Simulation summary

According to r2SCAN meta-GGA, InGa3AsSb3 (R3m) (-3% biaxial strain in the (0001) plane) has a min. optical phonon freq. at Γ (imag. as negative) of 31.49 1/cm.
At the DFT (PBEsol) level, Lu3CuO6 (No. 2) (+1% uniaxial strain along [100]) shows a min. optical phonon freq. at Γ (imag. as negative) of 73.66 1/cm.
At the r2SCAN meta-GGA level, Na2Se5 (No. 12) (on the lattice of Na2Te5) shows a min. optical phonon freq. at Γ (imag. as negative) of -89.16 1/cm.
At the r2SCAN meta-GGA level, ordered Sc0.25Ga0.25Al0.5N (No. 111) shows a min. optical phonon freq. at Γ (imag. as negative) of 207.7 1/cm, a direction-averaged lattice contribution to the thermal conductivity at room temperature of 71.39 W m-1 K-1, a κ_lat ⊥ c at room temperature of 72.73 W m-1 K-1, a phonon thermal conductivity along the c-axis at room temperature of 68.71 W m-1 K-1 and a Tr(κL)/3 at room temperature with zero isotopic mass variance of 73.14 W m-1 K-1.
At the DFT (PBEsol) level, GePtO4 (I41md) shows a min. optical phonon freq. at Γ (imag. as negative) of -31.71 1/cm.
At the DFT (PBEsol) level, InScAl2Sb4 (No. 82) (on the lattice of InGaAl2Sb4) shows a min. optical phonon freq. at Γ (imag. as negative) of 26.71 1/cm.
At the HSE06 hybrid DFT level, PtCd5 (No. 65) (on the lattice of PtAu5) shows a min. optical phonon freq. at Γ (imag. as negative) of 93.57 1/cm.
According to DFT (PBEsol), Sr2CaRuS6 (I4/m) has a min. optical phonon freq. at Γ (imag. as negative) of -75.42 1/cm.
At the DFT (PBEsol) level, Ti4Ga3 (P6/mmm) shows a min. optical phonon freq. at Γ (imag. as negative) of 126.5 1/cm, a ρph(300 K) in the ab plane of 24.83 μΩ cm, a c-axis ρe-ph at room temperature of 10.11 μΩ cm, a λ of 0.210 and an electronic mean free path at room temperature of 10.67 nm.
At the r2SCAN meta-GGA level, CaAuAs (No. 187) (+3% uniaxial strain along [1-100]) shows a min. optical phonon freq. at Γ (imag. as negative) of 34.02 1/cm.
According to PET-MAD-S 1.6 (machine-learned potential), LaPdZnGe2 (No. 119) has a min. optical phonon freq. at Γ (imag. as negative) of 29.04 1/cm.
According to DFT (PBEsol), AlB3N4 (No. 215) (+1.5% uniaxial strain along [111]) has a min. optical phonon freq. at Γ (imag. as negative) of 452.0 1/cm, a direction-averaged lattice contribution to the thermal conductivity at room temperature of 125.1 W m-1 K-1, a κ_lat ⊥ c at room temperature of 126.7 W m-1 K-1, a phonon thermal conductivity along the c-axis at room temperature of 121.9 W m-1 K-1 and a Tr(κL)/3 at room temperature with zero isotopic mass variance of 131.6 W m-1 K-1.
At the r²SCAN+rVV10 level, tetragonal PbO shows a min. optical phonon freq. at Γ (imag. as negative) of 86.01 1/cm.
According to DFT (PBEsol), Sr3Ti2ZrO9 (P-3m1) (-2.4% biaxial strain in the (0001) plane) has a min. optical phonon freq. at Γ (imag. as negative) of -66.61 1/cm, an average ε∞ of 5.609, a polarization-averaged long-wavelength refractive index of 2.368 and an optical birefringence (extraordinary minus ordinary) of 0.030.
At the DFT (PBEsol) level, YTiInAl (No. 99) (remark: not the ground state) shows a min. optical phonon freq. at Γ (imag. as negative) of 118.7 1/cm.
According to r2SCAN meta-GGA, Cd7Se3Te4 (No. 160) (on the lattice of Hg7Se3Te4) has a min. optical phonon freq. at Γ (imag. as negative) of 17.37 1/cm.